First-principles data

reaction Ti(N(CH3)2)2(C2H5)Cl* + H* → Ti(N(CH3)2)2Cl* + C2H6* on Al-terminated Al3Ti(110)
functional: RPBE//rev-vdW-DF2
remark: this method puts whole depositions too far uphill
reaction energy with each species adsorbed separately: -1.51 eV